First-principles data

Compound; Symmetry; Case; Functional; Ionization energy [eV]; experiment
CuSbS2; C2/c; (001) surface, 10.6 Å film; MS-B86bl; 4.7; CuSbS2 (Pnma): ionisation energy = 4.98 eV (XPS)
ordered MgSe0.5Te0.5; R-3m, rhombohedral; (11-20) surface plane, 10.0 Å slab; SCAN; 4.9; -
NiRuTi2Sb2; I-42d, tetragonal; (110) surface plane, 6.3 Å slab; HSE06 hybrid DFT; 4.4; -
SbGaS2Te; Cc, monoclinic; (010) surface plane, 18.6 Å slab; HISS; 5.9; -